Computed values

DFT (PBEsol) gives the (001) rock salt zirconium mononitride surface (11.4 Å thick layer) an average DOS within approximately ±0.2 eV of the Fermi level of 0.340 states/eV per atom.
DFT (PBE) predicts that the (110) alpha′-CoFe surface (11.9 Å thick layer) has an average DOS within approximately ±0.2 eV of the Fermi level of 0.665 states/eV per atom, a spin polarisation of the electronic states near the Fermi level of -53.78 % and a largest local spin magnetic moment μ$_{spin}$ of 2.836 μB.
DFT (PBEsol) predicts that the (11$\bar{2}$0) trigonal TaWC surface (space group P3m1) (6.1 Å thick layer) has an average DOS within approximately ±0.2 eV of the Fermi level of 0.733 states/eV per atom.
WC predicts that the (0001) hexagonal germanium surface (space group P6$_3$/mmc) (12.4 Å thick layer) has an average DOS within approximately ±0.2 eV of the Fermi level of 0.441 states/eV per atom.
DFT (PBEsol) gives trigonal Zr$_3$CN$_2$ (space group P$\bar{3}$m1) an average DOS within approximately ±0.2 eV of the Fermi level of 0.309 states/eV per atom.
DFT (PBE) predicts that the (110) body-centered cubic wolfram surface (6.7 Å thick layer) has an average DOS within approximately ±0.2 eV of the Fermi level of 0.859 states/eV per atom.
DFT-LDA gives the (110) orthorhombic MnCoNi$_2$ surface (space group Pmmm) (7.9 Å thick layer) (remark: not the ground state; doubtful) an average DOS within approximately ±0.2 eV of the Fermi level of 1.375 states/eV per atom and a largest local spin magnetic moment μ$_{spin}$ of 2.818 μB.
PBEsol+U predicts that the (001) orthorhombic Ba$_2$CuO$_3$ surface (space group Immm) (19.4 Å thick layer) (remark: doubtful) has an average DOS within approximately ±0.2 eV of the Fermi level of 0.118 states/eV per atom.
rev-vdW-DF2 gives the (11$\bar{2}$0) WC-type niobium mononitride surface (space group P$\bar{6}$m2) (7.3 Å thick layer) an average DOS within approximately ±0.2 eV of the Fermi level of 0.553 states/eV per atom.
DFT (PBEsol) gives the (001) monoclinic PdNi$_5$Al$_6$ surface (space group C2/m) (18.4 Å thick layer) an average DOS within approximately ±0.2 eV of the Fermi level of 0.446 states/eV per atom.
DFT (PBEsol) gives the (110) surface of rock-salt InN (space group Fm-3m) (9.8 Å film) an average DOS within approximately ±0.2 eV of the Fermi level of 0.147 states/eV per atom.
DFT (PBEsol) predicts that the (100) orthorhombic Ni$_2$CuSn surface (space group Ama2) (8.5 Å thick layer) has an average DOS within approximately ±0.2 eV of the Fermi level of 0.671 states/eV per atom.
DFT (PBEsol) predicts that InLiO (space group P4/mmm) has an average DOS within approximately ±0.2 eV of the Fermi level of 0.163 states/eV per atom and an average Fermi velocity of 7.409 10⁵ m/s.
r2SCAN meta-GGA predicts that the (010) orthorhombic HfTaNbC$_3$ surface (space group Imm2) (11.2 Å thick layer) has an average DOS within approximately ±0.2 eV of the Fermi level of 0.381 states/eV per atom.
DFT (PBE) predicts that the (010) orthorhombic ordered YAlGe$_{0.5}$Si$_{0.5}$ surface (space group Amm2) (6.0 Å thick layer) (remark: doubtful) has an average DOS within approximately ±0.2 eV of the Fermi level of 0.534 states/eV per atom.
DFT (PBEsol) gives tetragonal lithium nickelate (space group I4$_1$/amd) an average DOS within approximately ±0.2 eV of the Fermi level of 0.318 states/eV per atom.
r2SCAN meta-GGA gives the (001) surface of Au (space group Fm-3m) (10.4 Å film) an average DOS within approximately ±0.2 eV of the Fermi level of 0.282 states/eV per atom.
DFT-LDA gives the (100) monoclinic RuNi surface (space group C2/m) (4.2 Å thick layer) an average DOS within approximately ±0.2 eV of the Fermi level of 1.758 states/eV per atom.
WC predicts that the (001) S-phase MgCuAl$_2$ surface (14.1 Å thick layer) has an average DOS within approximately ±0.2 eV of the Fermi level of 0.376 states/eV per atom.
PBE+D3(BJ) predicts that monoclinic ordered HfTe$_{1.5}$S$_{1.5}$ (space group Pm) has an average DOS within approximately ±0.2 eV of the Fermi level of 0.210 states/eV per atom.
DFT (PBEsol) gives a (001) thin film of CdIn$_2$ (t$_{film}$ ≈ 8 Å, surface ∥ parent {111}_cubic, outermost In → Ga) (remark: doubtful: the k-mesh, or the interpolation on it, may be too coarse) an average DOS within approximately ±0.2 eV of the Fermi level of 0.727 states/eV per atom.
r2SCAN meta-GGA predicts that the (010) surface of NaO2 (space group Pnnm) (8.3 Å film) has an average DOS within approximately ±0.2 eV of the Fermi level of 1.003 states/eV per atom.
r2SCAN+rVV10 predicts that mackinawite (FeS) (space group P4/nmm) has an average DOS within approximately ±0.2 eV of the Fermi level of 0.480 states/eV per atom and an average Fermi velocity of 3.401 10⁵ m/s.
DFT (PBE) predicts that the (001) tetragonal CoAl$_2$ surface (space group I4/mmm) (4.1 Å thick layer) has an average DOS within approximately ±0.2 eV of the Fermi level of 1.371 states/eV per atom.
BLYP predicts that the (110) surface of IrNiCuAl3 (space group P4mm) (4.2 Å film) has an average DOS within approximately ±0.2 eV of the Fermi level of 0.478 states/eV per atom.
r2SCAN meta-GGA predicts that the (010) orthorhombic InSn surface (space group Cmme) (9.3 Å thick layer) has an average DOS within approximately ±0.2 eV of the Fermi level of 0.466 states/eV per atom.
DFT (PBE) gives the (11$\bar{2}$0) hexagonal Sb$_2$InP$_3$ surface (space group P$\bar{6}$m2) (4.7 Å thick layer) an average DOS within approximately ±0.2 eV of the Fermi level of 0.549 states/eV per atom.
PBE+D4 gives a 2D form of rhombohedral ZnSiCS (space group R3m) (5-layer-thick film) an average DOS within approximately ±0.2 eV of the Fermi level of 0.221 states/eV per atom.
DFT (PBEsol) predicts that the (001) tetragonal LiCoAs surface (space group P4/nmm) (18.2 Å thick layer) has an average DOS within approximately ±0.2 eV of the Fermi level of 0.755 states/eV per atom.
optB88-vdW predicts that Ag3Sb (space group Pmmn) has an average DOS within approximately ±0.2 eV of the Fermi level of 0.257 states/eV per atom.
DFT (PBEsol) predicts that a (101) film of TiH2 (about 8 Å thick, with F for the outermost H) has an average DOS within approximately ±0.2 eV of the Fermi level of 0.527 states/eV per atom.
DFT (PBEsol) predicts that the (100) tetragonal BaMg$_2$Pb$_2$ surface (space group P4/nmm) (9.9 Å thick layer) has an average DOS within approximately ±0.2 eV of the Fermi level of 0.390 states/eV per atom.